Within r2SCAN, V substituting for Zn (4-fold site) in Zn2Mo3O8 (space group P63mc) (1 in 4) (remark: doubtful: two programs disagree under PBEsol) is found to have a largest spin moment on one atom of 1.784 μB. A (110) slab of Pd-Zn-Al compound Pd5Zn4Al (space group P4/mmm) (6.6 Å thick) was studied in optB88-vdW, where its density of states within about 0.2 eV of the Fermi level equals 0.380 states/eV per atom. Ge substituting for Si in La5Si2Sb (space group Fmmm) (1 in 8) was studied in PBEsol, where its density of states within about 0.4 eV of the Fermi level equals 1.186 states/eV per atom. the Bi2 Nb4 Si1 (101) surface (space group I4/mcm) (11.1 Å thick) was studied in HSE06, where its calculated band gap equals 0.0 eV. The point defect Pb_Al in silver aluminum oxide (AgAlO2) (space group Pna21) (1/8 substitution) was studied in r2SCAN, where its substitution energy equals 7.0 eV. Within optB88-vdW, the Co-Cu-Al compound CoCuAl4 (space group P3m1) is found to have a density of states within about 0.4 eV of the Fermi level of 0.487 states/eV per atom, a spin polarisation near the Fermi level of -13.61 % and a largest spin moment on one atom of 0.575 μB. A two-dimensional structure of 4Hb-TaS2 (layer count 1) was studied in rVV10, where its density of states within about 0.2 eV of the Fermi level equals 0.549 states/eV per atom. Within HSE06, the neutral point defect V_K in H1 In1 K1 Sb1 (space group R3m) (simulation box of 52 atoms) is found to have a calculated widest gap near the Fermi level of 1.421 eV and a calculated gap between filled and empty levels of 0.000 eV. A (110) slab of Pt-Pd compound Pt8Pd (space group I4/mmm) (5.9 Å thick) was studied in r2SCAN, where its surface energy equals 2.0 J/m². Within HSE06, U2Pt2In (space group P4/mbm) (remark: not the ground state) is found to have a magnetic moment of 0.9 μB per atom. Within r2SCAN, a (100) slab of Ir-Ni compound IrNi4 (space group I4/m) (8.4 Å thick) (remark: doubtful: it includes the strain energy of another functional's geometry) is found to have a surface energy of 2.6 J/m². Within HSE06, the neutral point defect V_Al (next to 11 Al and 1 Ni) in Ni-Al compound NiAl8 (space group I4/mmm) (simulation box of 27 atoms) is found to have a density of states within about 0.4 eV of the Fermi level of 0.381 states/eV per atom. Within HSE06, wurtzite GaSb (space group P63mc) is found to have a volume of 29 Å³ per atom. A (110) slab of Cr-Pd-Au compound CrPd3Au (space group C2/c) (8.6 Å thick) was studied in r2SCAN (remark: not the ground state), where its density of states within about 0.2 eV of the Fermi level equals 0.853 states/eV per atom, its spin polarisation near the Fermi level equals 60.61 % and its largest spin moment on one atom equals 3.751 μB. Within r2SCAN, the neutral point defect V_Zr (8-fold site) in zirconium antimonide (Zr5Sb3) (space group P63/mcm) (32-atom supercell, Zr-rich conditions) is found to have a formation energy of 1.1 eV. Within PBEsol, the Rh-Ni-Al compound Rh5NiAl4 (space group P4/mmm) (remark: without LO-TO splitting) is found to have a highest zone-center phonon of 403 cm⁻¹. Within rev-vdW-DF2, At1 N1 Zr1 (space group Pmmn) is found to have a volume of 25 Å³ per atom. As2 Sc3 Se1 (space group C2/m) was studied in PBEsol, where its density of states within about 0.4 eV of the Fermi level equals 0.309 states/eV per atom. A (11-20) slab of Ru-Ni-Cu compound Ru2Ni2Cu3 (space group R3m) (3.9 Å thick) was studied in HSE06 (remark: doubtful), where its work function equals 4.1 eV. Within r2SCAN, Cr23C6-type Co23B6 is found to have a formation energy of -0.1 eV per atom. Within PBEsol+DMFT, the point defect Cu_Sn (6-fold site) in tin oxide (Sn3O4) (space group P21/c) (1/12 substitution) is found to have a largest lasting moment of a d shell in the paramagnet of 0.813 μB and a largest instantaneous moment of a d shell of 0.945 μB. A neutral Cd vacancy (next to 4 Te) in Cd3Hg2SeTe4 (space group R3m) (40-atom cell, from the pure elements) was studied in HSE06 (remark: doubtful: it includes the strain energy of another functional's geometry), where its formation energy equals 3.2 eV. ordered Mg0.75Zn0.25InAsSe (space group R3m) was studied in LDA, where its calculated band gap equals 0.4 eV. A (100) slab of strontium lanthanum silver selenide (SrLaAgSe3) (space group P21/m) (15.3 Å thick) was studied in HISS+SOC, where its electron affinity equals 3.8 eV.